Computed values

Calculations on a Ga atom (bonded to 4 O; 3.50 Å from the defect) at an O vacancy (charge +2; the missing O was bonded to 1 In, 1 Ga and 2 Zn; nearest metals Ga at 2.0 Å, Zn at 2.1 Å, Zn at 2.2 Å, In at 2.4 Å and Ga at 3.5 Å) in InGaZnO4 (amorphous) with r2SCAN (remark: such values missed their lab check; a learned potential made the glass; the sign means little, as η is near 1) yield a quadrupole coupling C_Q of ⁷¹Ga of 12.9 MHz and a field-gradient asymmetry η of 0.94.